Computed values

When the N_O-N_O associate in hexagonal La2O3 [No. 164] (charge +2, spin 1, on the O site with 6 La at a mean 2.73 Å and the O site with 4 La at a mean 2.39 Å, about Cs symmetry) is calculated with HSE06 hybrid DFT (remark: such values missed their lab check; not corrected for spin contamination; values under 150 MHz may be the supercell's), the zero-field splitting D (spin-spin part only) is 19618 MHz and the size of the zero-field splitting E (spin-spin part only) is 97 MHz.

When the conversion of Si(CH3)2(OSiH3)(CH2CH2CF3) and H3PO4 to Si(CH3)2(CH2CH2CF3)(OP(O)(OH)2) and SiH3(OH) in aqueous medium (1 M undissociated species in pure water, implicit solvent only) is calculated with PBE0-D3(BJ)/SMD//B3LYP-D4 (remark: checked against only a few measurements), the Gibbs energy of reaction at 25 °C is 3.7 kJ/mol.

We ran r2SCAN meta-GGA on a Zn atom (bonded to 4 O; 2.29 Å from the defect) at interstitial H (charge -1; as H on metal; nearest metals In at 1.9 Å, In at 1.9 Å, Zn at 2.3 Å, In at 2.7 Å and Ga at 3.3 Å) in amorphous multicomponent oxide with In, Ga and Zn cations in a mole ratio of 3:2:1 (remark: such values missed their lab check; a learned potential made the glass; usually not the lowest form at this charge; the sign means little, as η is near 1) and found that its quadrupole coupling C_Q of ⁶⁷Zn is -25.1 MHz and its field-gradient asymmetry η is 0.97.

When the surface reaction TiI4(ads) + SiCl3(ads) → TiI3(ads) + SiCl3I(ads) on Si/Ti-terminated Ti5Si3(0001) is calculated with optB88-vdW//rev-vdW-DF2 (remark: this method puts whole depositions too far uphill; the program warned about an electronic state), the reaction energy (each species adsorbed separately) is 0.27 eV.

When a Si atom (bonded to 3 N at 1.76 to 1.85 Å and 1 Si at 2.58 Å; 1.7 Å from the defect's centre; 4.5 Å into the amorphous Si3N4 from the interface at the Ga face (0001) of GaN) at an N vacancy (charge -1; 3.4 Å into the amorphous Si3N4 from the interface at the Ga face (0001) of GaN) in a stack of Si3N4 on polar-face GaN is calculated with HSE06 hybrid DFT (remark: one small model of the interface), the intrinsic-atomic-orbital (IAO) charge of Si (ground state) is 0.88 e.

When ZnO:Na,Ga (16.7 and 16.7 cat%, respectively), layered hexagonal structure with the layers fixed flat (cell and ions relaxed to zero stress, single Zn32Na8Ga8O48 SQS cell) is calculated with r²SCAN+rVV10, the effective coordination number of O is 4.2 and the mean bond length of O is 2.018 Å.

When an In atom (bonded to 6 O; 2.71 Å from the defect) at interstitial H (charge -1; as a hydroxyl; nearest metals Ga at 2.4 Å, In at 2.5 Å, In at 2.7 Å, In at 2.7 Å and In at 2.8 Å) in amorphous In-Ga oxide (In:Ga = 2:1) is calculated with HSE06 on r²SCAN geometries (remark: such values missed their lab check, which had only other elements; a learned potential made the glass; metals trap two of the electrons, and in HSE06 such forms are almost never as stable as charge +1), the quadrupole coupling C_Q of ¹¹⁵In is -112 MHz.

When the reaction O-AlMeCl* + H2O2 → O-AlCl(OOH)* + CH4 (co-reactant's ligand exchange; following O-H* + AlMe2Cl → O-AlMeCl* + CH4; the grafted Al is bonded to one O and one OH of the surface) on α-cristobalite SiO2(101) slab with 4.9 single Si–OH groups per square nanometer of surface (slab area 1.63 nm² per cell) is calculated with transition-state theory on HSE06-D3(BJ)//r²SCAN+rVV10 with a ωB97M-V cluster correction (remark: r2SCAN+rVV10 missed its lab check on barriers), the log10 of the rate of crossing the barrier in s⁻¹ (from the gas at 1 Torr, per free site, 100 °C) is -3.9, the log10 of the rate of crossing the barrier in s⁻¹ (from the gas at 1 Torr, per free site, 200 °C) is -3.0, the log10 of the rate of crossing the barrier in s⁻¹ (from the gas at 1 Torr, per free site, 300 °C) is -2.3, the log10 of the rate of crossing the barrier in s⁻¹ (from the gas at 1 Torr, per free site, 400 °C) is -1.9, the log10 of the rate constant of crossing the barrier in s⁻¹ (from the adsorbed state, 100 °C) is -2.6 and the log10 of the rate constant of crossing the barrier in s⁻¹ (from the adsorbed state, 200 °C) is 0.5.

When CH3CH2OH* → CH2CH2OH* + H* on Mo(110) precovered with 1.8 CH2CHCHCH2/nm² (cell cross-section 1.12 nm^2) is calculated with harmonic transition-state theory on optB88-vdW//rev-vdW-DF2 (remark: the same calculation in rev-vdW-DF2 missed its lab check on clean surfaces' barriers; the layer has a lower arrangement that the search missed; any barrier to entering the layer is left out), the log10 of the reaction probability per collision from the gas (300 °C, if the layer doesn't block it) is -3.3.

When Mg at the Σ7 (111) twist grain boundary in fcc Cu (0.86 solute atoms per nm²) is calculated with RPBE (remark: the same calculation in r2SCAN missed its lab check), the segregation energy from its most stable site in bulk Cu (negative if bound) (most stable site) is -0.17 eV.

We ran rev-vdW-DF2 on the reaction Rh(EtCp)(cod)* + O* → Rh(cyclo[CH2CH2CHCHCH2CHCHCH])(EtCp)* + OH* on Rh(211) precovered with 7.9 O per nm² (1.78 nm² cell, cod: 1,5-cyclooctadiene) (remark: this method missed its lab check on clean surfaces' barriers; the layer rearranges into a higher form than its reference, and a lower one may exist) and found that its activation barrier from the separately adsorbed reactants is 1.20 eV.

We ran r2SCAN meta-GGA on a Ga atom (with a share of the trapped electrons; neighbours O at 1.87, 1.89 and 1.91 Å; nearest metal In at 2.74 Å; 1.62 Å from the defect) at an O vacancy (charge 0; the missing O was bonded to 1 In and 2 Ga; nearest metals Ga at 1.6 Å, Ga at 2.1 Å, In at 2.2 Å, Ga at 3.0 Å and Ga at 3.3 Å) in amorphous indium-gallium oxide (1:5 In:Ga) (remark: not checked against measurements; a learned potential made the glass; with the core hole its sign may differ) and found that its initial-state Ga 1s binding-energy shift (relative to its element's mean in the defect-free film) is 0.27 eV and its initial-state Ga 1s binding-energy shift (relative to the same atom without the defect) is 0.16 eV.

When a pair of substitutional silicon atoms on the Ru sublattice of Ru [No. 194] (96-atom host supercell) is calculated with PBEsol on rescaled r²SCAN geometries (remark: not checked against measurements; the interaction reaches far, so further shells and periodic images may matter; only an order of magnitude, with no vibrational entropy), the log10 of the equilibrium pairing constant (the pairs' concentration over the product of the lone atoms', all per host atom, in dilute solution at 100 °C) is 2.0 and the log10 of the equilibrium pairing constant (the pairs' concentration over the product of the lone atoms', all per host atom, in dilute solution at 400 °C) is 1.6.

We ran ωB97M-V with measured sublimation enthalpies and rev-vdW-DF2's formation energy of the solid on the reaction MoH2Cp2(g) + 2 SiH4(g) → MoSi2(s) + CpH(g) + 3/2 C2H4(g) + C2H2(g) + 3 H2(g) (remark: this method missed its lab check) and found that its reaction enthalpy at 298 K is -0.24 eV.

We ran ωB97X-D3(BJ) on the transition state of the gas-phase silylation MoH2(EtCp)2 + SiH4 → MoH(EtCp)2(SiH3) + H2 (singlet PES) and found that its Mo-H distance (breaking bond) is 1.80 Å, its Mo-H Mayer bond order (breaking bond) is 0.43, its H-Si distance (breaking bond) is 1.73 Å, its H-Si Mayer bond order (breaking bond) is 0.55, its Mo-Si distance (forming bond) is 2.65 Å and its Mo-Si Mayer bond order (forming bond) is 0.64.

We ran rev-vdW-DF2 on SiHCl3(a) → SiHCl2(a) + Cl(a) on Si-terminated TaSi2(10-12) predosed to a coverage of 17.7 Ta atoms/nm² (cell cross-section 1.53 nm^2) (remark: this method missed its lab check on clean surfaces' barriers; the layer has a lower arrangement that the search missed; the saddle is mainly another motion than the bond's breaking; further bonds break past the saddle) and found that its energy of the transition state relative to the gas-phase reactant is -0.89 eV.

We ran harmonic transition-state theory on r²SCAN+rVV10//rev-vdW-DF2 on the reaction Ti(CH3CH(CH3)O)2* + H* → Ti(CH3CH(CH3)O)* + CH3CH(CH3)OH* on Si/Ti-terminated C54-TiSi2(131) (axes a < b < c) (remark: the same calculation in rev-vdW-DF2 missed its lab check on barriers; no saddle was found on the path) and found that its log10 of the forward rate constant in s⁻¹ (200 °C, per site at unit coverages) is -10.5, its log10 of the forward rate constant in s⁻¹ (300 °C, per site at unit coverages) is -6.2, its log10 of the forward rate constant in s⁻¹ (400 °C, per site at unit coverages) is -3.1 and its log10 of the backward rate constant in s⁻¹ (300 °C, per site at unit coverages) is 9.7.

When the gas-phase protolysis Hf(OH)3I + H2O → Hf(OH)4 + HI is calculated with ωB97M-V//ωB97X-D3(BJ) (remark: this method missed its lab check on activation energies; the saddle lies below the separated products), the activation enthalpy at 298 K (from separated reactants, singlet path) is 19.5 kJ/mol.

We ran DFT (PBEsol) on the band of the bend of NH bonded to Mo and N (mixed with the motion of the slab's own bonds; the lower in wavenumber of 2 such; 2 modes per cell) at the reacting site after the step N-MoF5* + N2H4 → N-MoF4(NHNH2)* + HF (earlier: MoF6 binds at N-H and loses F as HF; one surface proton had also moved) on (0001)-oriented β-Si3N4 with 6.0 NH2 and 6.0 NH surface species per nm² (supercell cross-section 1.5 nm²) (remark: not checked against measurements; the product may have lower forms; less sure, as it couples to atoms that were held; rough, from few k-points) and found that its infrared intensity (per cell, summed over both in-plane directions) is 53 km/mol.

When Pt(CO)_ads on platinum (111) is calculated with optB88-vdW//rev-vdW-DF2 (remark: the same calculation in rev-vdW-DF2 missed its lab check), the formation energy (against Pt(s), CH4(g), H2O(g) and H2(g)) is 1.59 eV.

When La on Hf's site next to W on Hf's site in HfZrO4 [Pc] (polar orthorhombic phase, Hf and Zr in alternate (001) planes, charge -1, spin 1, about C1 symmetry, nucleus: O with 1 W at 2.07 Å, 1 Hf at 2.14 Å and 1 Zr at 2.15 Å, 2.07 Å from the atom with the most spin) is calculated with PBEsol on HSE06 geometries (remark: the sign means little, as η is near 1), the quadrupole coupling eQVzz/h of ¹⁷O is 2.44 MHz.

We ran r²SCAN+rVV10 on the band of the O-H stretch of hydrogen-bonded OH bonded to two Al (one mode per cell) at the reacting site after the step O-H* + O-Hf(OH)3* → (O)2Hf(OH)2* + H2O (earlier: HfCl4 binds at O-H and loses Cl as HCl, then H2O replaces the grafted group's Cl with OH, releasing HCl (three times)) on hydroxylated α-Al2O3(0001) (15.3 bridging OH/nm²) (supercell cross-section 1.4 nm²) (remark: such values missed their lab check in r2SCAN+rVV10; the product may have lower forms; rough for a hydrogen-bonded group) and found that its anharmonic wavenumber (Morse estimate) is 3307 cm-1.

When the first transition state in the aqueous cleavage of the Ti-O bond of Ti(OH)3-OTi(OH)3 (a cluster model of TiO2) by F⁻ (6 further explicit waters, etchant at 1 mol/L, a path on which the metal first binds the new group; at this point: Ti-F forms) is calculated with B3LYP-D4/C-PCM, the Ti-O distance (bond to the leaving group) is 1.781 Å, the magnitude of the imaginary frequency is 106 cm-1, the Ti-F distance (forming bond) is 2.758 Å and the angle between the forming bond and the bond to the leaving group is 79 degrees.

When an O atom (bonded to 3 Ga; 3.06 Å from the defect) at an O vacancy (charge 0; the missing O was bonded to 3 Ga; nearest metals Ga at 1.6 Å, Ga at 1.8 Å, Ga at 2.1 Å, Ga at 3.1 Å and Ga at 3.3 Å) in amorphous Ga2O3 is calculated with LAK on r²SCAN geometries (remark: such values missed their lab check; a learned potential made the glass), the quadrupole coupling C_Q of ¹⁷O is 4.50 MHz.

When one impact of a neutral 25 eV F atom on F-terminated Si(100)-(2×1) (one F per dimer atom) (vertical incidence, aimed 0.1 Å from the highest Si, line passing 0.59 Å from an F at z = +1.5 Å and 0.10 Å from an Si at z = 0 (z up from the top), slab 0 K, depth below the host's top atom, negative above) is calculated with r²SCAN molecular dynamics (remark: one trajectory, not a mean), the depth of the projectile (at 0.6 fs) is -4.28 Å, the depth of the projectile (at 4.5 fs) is -3.65 Å, the depth of the projectile (at 8.5 fs) is -3.02 Å, the depth of the projectile (at 12.8 fs) is -2.40 Å, the depth of the projectile (at 16.9 fs) is -2.00 Å and the depth of the projectile (at 18.7 fs) is -1.87 Å.

When the lithium fluoride LiF [No. 225] (tensile axis ∥ [111], all other σij = 0) is calculated with DFT (PBEsol) (remark: past the first instability in r2SCAN), the true tensile stress (at 47.5% tensile strain) is 36.1 GPa, the true tensile stress (at 50% tensile strain) is 36.1 GPa, the true tensile stress (at 52.5% tensile strain) is 36.0 GPa, the true tensile stress (at 55% tensile strain) is 35.7 GPa, the true tensile stress (at 57.5% tensile strain) is 35.4 GPa and the true tensile stress (at 60% tensile strain) is 34.9 GPa.

When a Zn atom (bonded to 4 O; 3.77 Å from the defect) at interstitial H (charge +1; as a hydroxyl; nearest metals Ga at 2.5 Å, Zn at 2.5 Å, Zn at 2.8 Å, Ga at 3.0 Å and Zn at 3.3 Å) in amorphous gallium-zinc oxide (1:2 Ga:Zn) is calculated with LAK on r²SCAN geometries (remark: such values missed their lab check; a learned potential made the glass; includes a lasting rearrangement of the glass), the quadrupole coupling C_Q of ⁶⁷Zn is 28.9 MHz.

When substitutional In on the Mo site in amorphous Mo2C (mean across local environments, one per site) is calculated with PBEsol on r²SCAN geometries (remark: not checked against measurements; a learned potential made the glass; sites were chosen for an easy hop of the host's atom), the binding energy to a neighbouring Mo vacancy (positive if they attract) is 0.56 eV.

When a surface Ag atom (bonded to 9 Ag, and to Ti of the adsorbate; 0.1 Å below the adsorbate-free surface's top heavy atom) beside the adsorbed product of the step TiCl4 → TiCl3* + Cl* on bare Ag(111) (coverage 0.87 per nm²) is calculated with RPBE ΔSCF on r²SCAN+rVV10 geometries (remark: its lab check passed, but had no case like this; the product may have lower forms), the core-level Ag 3d5/2 binding energy (from the Fermi level, calibrated to one measured line) is 368.40 eV and the core-level Ag 3d5/2 binding-energy shift (relative to the substrate's own line) is 0.09 eV.

We ran LAK on r²SCAN geometries on germanium-doped diamond (Fd-3m, 1.56% of C sites substituted, 2.8×10²¹ cm⁻³) (periodically repeated neutral dopants, lattice constants fixed at the undoped r2SCAN values, no SOC) (remark: not checked against measurements) and found that its shift of the valence band edge on doping (aligned at the host's cores) is 0.231 eV, its spectral weight kept by the valence band edge is 89 %, its share of the valence band edge on Ge is 6.2 %, its shift of the conduction band edge on doping (aligned at the host's cores) is -0.020 eV, its spectral weight kept by the conduction band edge is 95 % and its share of the conduction band edge on Ge is 3.5 %.

When an Ar_i center in Si2CN4 [No. 41] is calculated with DD-RSH-CAM (remark: the carriers may be the host's own; a lower state may be missing; a charge may not be stable; this method missed its lab check), the lowest stable charge is -4 e.

We ran ωB97M-V/SMD//B3LYP-D4 on the first intermediate in the aqueous cleavage of the Ge-O bond of GeF3-OSi(OH)3 (a cluster model of a silicate of Ge) by HF (3 further explicit waters, etchant at 1 mol/L, associative path; at this point: adduct) and found that its Ge-O Wiberg bond order (bond to the leaving group) is 0.72, its intrinsic atomic orbital charge on the central Ge is 1.92 e and its intrinsic atomic orbital charge on the leaving O is -0.98 e.